First-principles data

Zn3TeSe2 (space group Cc), Se monovacancy (V_{Se}), site 4a: 0.39 0.42 0.13 | r2SCAN+rVV10 with HSE06 band edges (remark: further charges may be stable) | zero phonon line (hole capture at charge +1): 1.36 eV | relaxation energy (hole capture at charge +1): 1.25 eV | mean phonon energy (hole capture at charge +1): 11 meV | lower bound on the Huang Rhys factor (hole capture at charge +1): 114.3 | classical barrier to nonradiative capture (hole capture at charge +1): 0.00 eV
rutile tin dioxide (space group P42/mnm), native O interstitial (O_{i}) | HSE06 | zero phonon line (electron capture at charge +1): 2.10 eV | relaxation energy (electron capture at charge +1): 1.48 eV | mean phonon energy (electron capture at charge +1): 89 meV | lower bound on the Huang Rhys factor (electron capture at charge +1): 16.7 | classical barrier to nonradiative capture (electron capture at charge +1): 0.06 eV
Bi2ScGaO6 (space group P21/c), O monovacancy (V_{O}), 4e site (0.15, 0.19, 0.45) | r2SCAN with HSE06 band edges (remark: further charges may be stable) | zero phonon line (hole capture at charge 0): 2.41 eV | relaxation energy (hole capture at charge 0): 1.02 eV | mean phonon energy (hole capture at charge 0): 35 meV | classical barrier to nonradiative capture (hole capture at charge 0): 0.48 eV | emission peak if radiative (hole capture at charge 0): 1.39 eV | emission width at 300 K (hole capture at charge 0): 0.58 eV
TeSe5 (space group C2), interstitial H | r2SCAN+rVV10 with HSE06 band edges | zero phonon line (electron capture at charge 0): 1.08 eV | relaxation energy (electron capture at charge 0): 0.12 eV | mean phonon energy (electron capture at charge 0): 45 meV | classical barrier to nonradiative capture (electron capture at charge 0): 1.93 eV | emission peak if radiative (electron capture at charge 0): 0.96 eV | emission width at 300 K (electron capture at charge 0): 0.21 eV